DFT results

Formula & Space group & System & Functional & Mean outward NN displacement Δr around the defect [Å] & Maximum displacement of a host atom from its unrelaxed position [Å] \\
\hline
Ge5Si3 & Pm & neutral Si-on-Ge antisite (site 5 of 5), 32-atom cell & DFT (r2SCAN) & -0.035 & 0.035 \\